| Formula | Symmetry | Case | Functional | ¹¹⁵In nuclear quadrupole coupling constant [MHz] | ∫(ρ↑ − ρ↓) dV over the atom's Voronoi cell [electrons] |
|---|---|---|---|---|---|
| bixbyite In2O3 | Ia-3, No. 206 | Sn replacing In adjacent to C replacing O, charge 0, spin 1/2, on the In site with 6 O at a mean 2.18 Å, about C1 symmetry, nucleus: In with 1 C at 2.15 Å and 5 O at 2.19 to 2.29 Å, 2.15 Å from the atom with the most spin | DD-PBE0 on HSE06 geometries | -334 | 0.002 |